Calculated properties

crystal, case, functional, remark, atom-to-atom spread (1σ) of the initial-state Zn 1s shift [eV], lowest initial-state Zn 1s core-level shift (CLS) with respect to the mean binding energy [eV], largest positive deviation of the initial-state Zn 1s core-electron binding energy (CEBE) from its mean over the atoms [eV]
low-density amorphous InGaZnO4 (4.75 g/cm³), "24 Zn atoms, defect-free, quenched sample 2", r2SCAN, not checked against measurements; a learned potential made the glass, 0.39, -0.67, 0.91